HSE06 hybrid DFT gives an InGa3N2As2(010) slab (space group Cm) (7.2 Å slab) an electron affinity χ of 4.27 eV.

HSE06 hybrid DFT predicts that the (11-20) surface plane of indium vanadium selenide (InVSe2) (space group P-6m2) (9.8 Å slab) (remark: doubtful: it includes the strain energy of another functional's geometry) has a γ_surf of 0.64 J m-2.

r2SCAN+SOC predicts that a neutral Ga vacancy (12-fold site) in CaPdGa11 (space group P-1) (26-atom cell) has an electronic density of states near the Fermi level (within about 0.4 eV) of 0.334 states/eV per atom.

r2SCAN+D3(BJ) predicts that a Sb_Se center in GaPSe4 (space group P-42c) (1/32 substitution) has a total magnetic moment per cell of 1 μ_B and a maximum local spin moment of 0.185 μ_B.